Simulation summary

DFT-PBEsol gives LiAlH4(001) (space group No. 88) (13.0 Å thick layer) an IP of 6.39 eV.